Computed values

## gas-phase dissociative electron attachment e⁻ + Y(MeCp)2 → Y(MeCp)⁻ + MeCp
ωB97M-V//ωB97X-D3(BJ) results
remark: not checked against measurements
thermodynamic energy threshold E_thr at 0 K: 3.73 eV

## ZrO2:Sc,F (antipolar Pbca, Sc = 12.5% of cations, F = 6.25% of anions), stress-free, one quasi-random Zr28Sc4O60F4 cell
HSE06 on r2SCAN+rVV10 geometries results
remark: not checked against measurements
energy difference from the polar Pca2_1 phase, E − E(Pca2_1): -4.8 meV per formula unit

## rearranged fluorinated wurtzite ZnO(10-10) with surface F, after HF adsorption to a coverage of 3.0 nm⁻², removal of one surface atom as ZnF2(g), 1.34 nm² cell
HSE06//r2SCAN+rVV10 results
remark: not checked against measurements; a rebuilt layer, which a real surface needn't reach; an upper bound
E_removal (easiest site found, any ligands from the surface): 2.78 eV

## amorphous In-Ga-Zn oxide (In:Ga:Zn = 1:4:1), O atom (neighbours Ga at 1.84 Å (which has 4 O), Ga at 1.89 Å (3 O), In at 2.13 Å (6 O); 3.03 Å from the defect) at an O vacancy (charge +1; the missing O was bonded to 1 In and 2 Ga; nearest metals Ga at 1.8 Å, Ga at 2.0 Å, In at 3.1 Å, Ga at 3.2 Å and Zn at 3.3 Å)
HSE06 on r2SCAN geometries results
remark: a learned potential made the glass; this form is never the stable one in HSE06
s-channel spin population in the atom's projector augmented-wave sphere: 0.008 electrons
p-orbital spin population in the atom's PAW sphere: 0.060 electrons

## the gas-phase reaction Se(NEtMe)2 → SeH(NEtMe) + MeN=CHMe
transition-state theory on r2SCAN-D4//PBE0-D3(BJ) results
remark: not checked against measurements
log10 of the high-pressure-limit unimolecular rate constant k∞ in s⁻¹ at 200 °C: -3.0
log10 of the high-pressure-limit unimolecular rate constant k∞ in s⁻¹ at 300 °C: -0.1
log10 of the high-pressure-limit unimolecular rate constant k∞ in s⁻¹ at 400 °C: 1.9

## elementary step SiH2CH2CHCH2* → SiHCH2CHCH2* + H* on the Si-terminated (011) surface of IrSi (axes b < a < c)
r2SCAN+rVV10//rev-vdW-DF2 results
remark: the same calculation in rev-vdW-DF2 missed its lab check
intrinsic activation energy of the surface step, from the adsorbed reactant: 0.33 eV

## polar orthorhombic (Pca21) ZrO2 with Mo on 12.5% of the cation sites and compensating vacancies on 6.25% of the cation sites, stress-free, one quasi-random Zr26Mo4O64 cell, single domain, axis 1 the long one and 3 along the polarization as counted from fluorite
r2SCAN results
remark: not checked against measurements
piezoelectric stress coefficient e31: -2.18 C m⁻²
piezoelectric stress coefficient e32: -1.98 C m⁻²
piezoelectric stress coefficient e15: -0.45 C m⁻²
piezoelectric stress coefficient e24: 0.66 C m⁻²

## oxygen vacancy near the a-HfO2/a-InGa3Zn2O8 interface, 0.2 Å into the amorphous HfO2 from interface 1, total charge +1, reaction: H in the O vacancy → the vacancy + H on a nearby anion
r2SCAN + transition-state theory with a kT/h prefactor results
remark: one path at one site in one model; not checked against measurements
log10 of the ZPE-corrected forward rate constant in s⁻¹ at 125 °C: -0.4
log10 of the ZPE-corrected forward rate constant in s⁻¹ at 400 °C: 5.3
log10(k_rev/s⁻¹) with zero-point energy correction at 125 °C: 8.2
log10(k_rev/s⁻¹) with zero-point energy correction at 400 °C: 10.4

## the gas-phase reaction Sc(NCO)3 → Sc(NCO)2 + NCO
ωB97M-V//PBE0-D3(BJ) results
remark: not checked against measurements
DH_298 (bond dissociation enthalpy): 501.3 kJ/mol
Δ_rG (298 K, 1 bar): 451 kJ/mol
Δ_rG (500 K, 1 bar): 414 kJ/mol
Δ_rG (700 K, 1 bar): 378 kJ/mol

## C2H4NO2⁻ binding to [Co(C2H4NO2)(H2O)4]⁺ in water to give [Co(C2H4NO2)2(H2O)2] with release of 2 H2O, ligand, in any protonation state: glycinate
ωB97M-V/C-PCM//B3LYP-D4 with no outer waters results
remark: the same calculation in ωB97M-V/SMD missed its lab check
log₁₀ K_bind (25 °C): 13.1

## In-Ga-Zn oxide (amorphous, 3:1:2 metal atomic ratio), Zn atom (bonded to 4 O; 2.56 Å from the defect) at interstitial H (charge -1; as H on metal; nearest metals Zn at 1.8 Å, In at 1.8 Å, Ga at 2.3 Å, Zn at 2.6 Å and In at 3.5 Å)
HSE06 on r2SCAN geometries results
remark: such values missed their lab check; a learned potential made the glass; usually not the lowest form at this charge
electric quadrupole interaction constant C_Q(⁶⁷Zn): 21.5 MHz

## additional antimony atom in the amorphous InGaZnO4 matrix, charge +5, mean over cells
r2SCAN results
remark: a learned potential made the glass; a saddle is unconfirmed
Q_Bader(Sb) at the saddle point of the migration path: 2.85 e
total magnetic moment at the transition state of migration: 0 μ_B
nearest-neighbor distance of Sb at the transition state of migration: 1.89 Å
saddle-point strain energy of the amorphous network during migration: 12.70 eV

## heterostructure of GaSe-type monolayer AlS on polar monolayer α-In2Se3, 2×2 on √3×√3 cells, rotated by 30°, the polar layer strained to fit, the polar layer's dipole towards GaSe-type AlS, which lies on its fourfold side
HSE06 on r2SCAN+rVV10 geometries results
remark: not checked against measurements
conduction band offset (GaSe-type AlS's edge minus the polar layer's): 0.198 eV
conduction band edge of GaSe-type AlS relative to the vacuum below the polar layer: -5.342 eV

## amorphous InGaZnO4, O atom (bonded to 2 In and 1 Ga; 2.23 Å from the defect) at interstitial H (charge +1; as a hydroxyl; nearest metals Ga at 2.4 Å, Ga at 2.7 Å, Zn at 2.7 Å, Ga at 2.8 Å and Ga at 3.2 Å)
r2SCAN results
remark: such values missed their lab check; a learned potential made the glass; includes a lasting rearrangement of the glass
nuclear quadrupole coupling constant C_Q of ¹⁷O: 4.98 MHz
quadrupole asymmetry parameter η: 0.77

## vanadium in Im-3m, #229, interstitial H diffusion, no tunneling
r2SCAN + harmonic transition-state theory results
remark: this method missed its lab check on activation energies; run without spin, though r2SCAN would give the crystal moments; rough, as the barrier is comparable to kT
log10 diffusivity (m²/s, T = 100 °C): -7.9
log10 diffusivity (m²/s, T = 400 °C): -7.4
log10 diffusivity (m²/s, T = 800 °C): -7.1
activation energy for diffusion from the Arrhenius slope at 400 °C: 0.09 eV
log10 D_0 (D_0 in m²/s, T = 400 °C): -6.7

## SiH3 on Br/Mo(110) at an Br precoverage of 3.6 atoms/nm², 1.12 nm² cell
rev-vdW-DF2 results
remark: an adsorbed state may be short-lived
q_ads (Bader): -0.57 e
work-function difference between the surface with and without the adsorbate: 0.02 eV
wavenumber of the stiffest harmonic adsorbate mode: 2149 cm⁻¹

## amorphous In-Zn-O with In:Zn = 1:1, In atom (bonded to 5 O; 2.75 Å from the defect) at an O vacancy holding two H (charge +2; as one H on metal and a hydroxyl; the missing O was bonded to 3 In and 1 Zn; nearest metals Zn at 1.9 Å, In at 2.2 Å, In at 2.2 Å, In at 2.7 Å and Zn at 3.3 Å)
r2SCAN results
remark: such values missed their lab check, which had only other elements; a learned potential made the glass; the structure isn't a minimum in HSE06
C_Q(¹¹⁵In): 293 MHz
quadrupole asymmetry parameter η: 0.65

## Ge–Si bond-breaking reaction of water with GeH2(SiH3)-SiH3 (a cluster mimicking SiGe) promoted by F⁻(aq), 3 further explicit waters, etchant at 1 mol/L, direct path with no adduct
ωB97M-V/SMD//B3LYP-D4 results
remark: this method missed its lab check
free energy of the pre-reaction complex with respect to the isolated reactants at 25 °C: 19.8 kJ/mol
Gibbs free energy of the intermediate (bond cleaved, new group on the central atom) relative to the separated reactants at 25 °C: 168.9 kJ/mol
ΔG(separated reactants → product complex) at 25 °C: 34.9 kJ/mol

## gaseous SnHBr3⁺, doublet, cation of: tribromohydridotin
ωB97X-D3(BJ) results
energy of zero-point vibrations: 0.257 eV
lowest harmonic vibrational frequency: 64 cm⁻¹
highest normal-mode frequency (harmonic): 2080 cm⁻¹

## tetragonal (P42/nmc) HfO2 with Y on 12.5% of the cation sites and F on 6.25% of the anion sites, stress-free, one quasi-random Hf28Y4O60F4 cell
r2SCAN+rVV10 results
remark: the tetragonal cell is distorted, and is tetragonal only on average
mean q_B(Y): 2.27 e
mean q_B(Hf): 2.74 e
mean q_B(O): -1.37 e
mean q_B(F): -0.81 e

## tantalum(V) nitride in Cmcm, #63, substitutional Sn on the Ta site, on the 8f site with 6 N neighbours at a mean 2.09 Å
r2SCAN results
nearest-neighbour distance d_NN of Sn (neighbour: N), charge +3: 2.02 Å
off-center displacement of Sn (charge state +3): 0.51 Å
nearest-neighbour distance d_NN of Sn (neighbour: N), charge -1: 2.02 Å
off-center displacement of Sn (charge state -1): 0.07 Å

## clean GaAs(111)A-(2×2) surface, neutral Al atom on Ga's site, 1.66 nm² cell
r2SCAN+rVV10 results
remark: this method missed its lab check
segregation energy from the fifth atomic layer to the top atomic layer (negative if favourable): 0.25 eV
E_seg (atomic layer 5 → 3, negative if favorable): -0.01 eV

## silanol-terminated α-quartz SiO2(0001) slab (geminal SiOH: 9.7 nm⁻²), surface Si atom (bonded to 3 O, and to O of the adsorbate; 0.6 Å below the adsorbate-free surface's top heavy atom) beside adsorbed atomic O, coverage 0.70 per nm²
r2SCAN on r2SCAN+rVV10 geometries results
remark: at best metastable, as a reacted form is lower; a bond of the surface opens
ground-state Bader charge of Si: 3.21 e
q_Bader(Si) with the core hole (hole charge included): 3.44 e

## Si(111), with one H on each top Si atom, F atom (in HF, which has no bond to the surface; bonded to H; donating an H bond to F) of reacted XeF2 (split into Xe (with no bond to the surface), F (on Si) and HF (with H from the slab, with no bond to the surface)), coverage 0.87 per nm²
r2SCAN ΔSCF on r2SCAN+rVV10 geometries results
remark: not checked against measurements; other products may be lower
F 1s binding energy shift relative to F bonded to Xe in gas-phase XeF2: -0.13 eV
F 1s BE shift, initial-state part (reference: F bonded to Xe in gas-phase XeF2): -0.70 eV
electronic relaxation part of the fluorine 1s XPS shift, referenced to F attached to Xe in XeF2 vapour: 0.57 eV

## anatase TiO2 with 3 Zr for Ti in 8 formula units, one quasi-random cell, stress-free, space group P2
r2SCAN+rVV10 results
remark: not checked against measurements
average bond length d_av of Zr: 2.072 Å
d_min of Zr bonds: 2.041 Å
ECN of Zr: 6
largest Zr displacement magnitude u_max from ideal positions: 0.08 Å
average bond length d_av of Ti: 1.956 Å
d_min of Ti bonds: 1.906 Å

## gaseous HfCl2(OH), name: dichloro(hydroxo)hafnium
binary-encounter-Bethe (BEB) theory on Hartree-Fock orbitals with an ωB97M-V threshold results
remark: not checked against measurements; Hartree-Fock's electronic state may differ from DFT's
k_ion (Maxwellian electrons, k_BT = 2 eV): 4.6e-16 m³/s
k_ion (Maxwellian electrons, k_BT = 3 eV): 3e-15 m³/s
k_ion (Maxwellian electrons, k_BT = 5 eV): 1.8e-14 m³/s
k_ion (Maxwellian electrons, k_BT = 10 eV): 8.7e-14 m³/s

## a-HfO2 (6.7 OH/nm²), reaction O-H* + Hf(MeCp)2Me2 → O-Hf(MeCp)Me2* + MeCpH (Hf(MeCp)2Me2 = dimethylbis(methylcyclopentadienyl)hafnium) at a full inhibitor layer of butanethiol (bound by BuSH + OH* → C4H9S* + H2O; 3.3 per nm²), 1.19 nm² cell, gas at 10 Pa
transition-state theory on rev-vdW-DF2//r2SCAN+rVV10 results
remark: not checked against measurements; a higher saddle may lie on the way; a surface atom is drawn up, over an unknown barrier; an unconfirmed saddle; one patch of a glass that a learned potential made; with estimated vibrations
log10 of the forward rate constant from the adsorbed state (s⁻¹) at 250 °C: -16.4

## gas-phase dissociative ionization e⁻ + SiMe3(OiPr) → SiMe2(OiPr) + CH3⁺ + 2 e⁻
PBE0-D3(BJ)//ωB97X-D3(BJ) results
remark: not checked against measurements
thermodynamic energy threshold E_thr at 0 K: 13.81 eV

## 4H-silicon carbide, substitutional Be on the C site, 4H polytype, quasi-cubic (k) C site, charge +4, Be relaxed off the site, like an interstitial beside a vacancy, no free-carrier scattering, 1e20 defects/cm³, averaged over directions
HSE06 (partly with r2SCAN force constants) + T-matrix and Boltzmann transport results
remark: the same calculation in r2SCAN missed its lab check on dopants that give free carriers; the defect's scattering is probably a little low; from a small supercell, whose images affect the defect strongly
k_L (T = 300 K, boundary scattering length 20 nm): 23.4 W/m-K
k_L (T = 300 K, boundary scattering length 100 nm): 46.9 W/m-K
k_L (T = 300 K, boundary scattering length 1000 nm): 85.2 W/m-K

## Al–Ge co-doped polar o-phase Hf0.5Zr0.5O2 (Pca2_1) with Al on 6.25% and Ge on 3.12% of cation sites, compensated by vacancies on 1.56% of O sites, stress-free, one quasi-random Zr15Hf14Al2GeO63 cell, single domain, axis 1 the long one and 3 along the polarization as counted from fluorite
HSE06 results
remark: not checked against measurements; the polar phase is strongly distorted
piezoelectric stress coefficient e33: -1.52 C m⁻²
piezoelectric stress coefficient e31: -2.27 C m⁻²
piezoelectric stress coefficient e32: -1.67 C m⁻²
piezoelectric stress coefficient e15: -0.34 C m⁻²
piezoelectric stress coefficient e24: 0.83 C m⁻²

## gallium nitride, substitutional Ge on the N site, net spin 1 μB at charge 0 and 0 μB at charge -1
HSE06 results
remark: such values missed their lab check
relaxation energy in charge state 0, from the equilibrium geometry of charge state -1: 0.52 eV
S_HR in charge state 0, from the geometry of charge state -1: 12
effective phonon energy at charge 0, 0/-1 configuration coordinate: 35 meV
relaxation energy in charge state -1, from the equilibrium geometry of charge state 0: 0.55 eV
S_HR in charge state -1, from the geometry of charge state 0: 12
effective phonon energy at charge -1, 0/-1 configuration coordinate: 38 meV

## Br-covered Al(110) at a coverage of 4.4 Br atoms/nm², starting from the clean surface, 0.90 nm² cell
r2SCAN+rVV10 results
n_bb,broken per simulation cell: 0.0